First-principles data

According to r²SCAN+rVV10, a short-circuited TiC(111)/Hf0.5Zr0.5O2(001)/TiC(111) capacitor with a polar Pca2_1 film and Ti-terminated electrodes (8 cation planes thick, ordered alloy, rock-salt TiC strained to fit the film, abrupt single-domain model, polarization counted from cubic fluorite, polarized from bottom to top, with one O moved from the film's outermost layer into the electrode at the top interface, one per 79 Å², neutral cell, planes counted from the interface that the polarization points away from) (remark: not checked against measurements; an electrode reconstructed; the defect may be spread over several sites; the film became distorted at an interface) has an out-of-plane polar cation-anion offset in cation plane 2 of 0.27 Å, an out-of-plane polar cation-anion offset in cation plane 3 of 0.27 Å, an out-of-plane polar cation-anion offset in cation plane 4 of 0.28 Å, an out-of-plane polar cation-anion offset in cation plane 5 of 0.27 Å, an out-of-plane polar cation-anion offset in cation plane 6 of 0.27 Å and an out-of-plane polar cation-anion offset in cation plane 7 of 0.22 Å.